Simulation summary

PET-OMAD-S (machine-learned potential) gives HfZrNi4Si4 (Cmmm) a bulk modulus of 172 GPa.
PBEsol predicts that PbGe3O8 (Immm) has a bulk modulus of 192 GPa.